Simulation summary

Calculations on GaAl₃SbAs₃ [Pmm2, orthorhombic] with r²SCAN yield a mass per unit volume of 4.241 g/cm^3, an average nearest-neighbour interatomic distance of 2.484 Å, a lattice parameter along the a axis of 4.101 Å, a unit-cell edge length b of 8.208 Å, a length of lattice vector c of 5.783 Å and a mean nearest-neighbour (NN) distance of arsenic for a coordination number of 4 of 2.476 Å.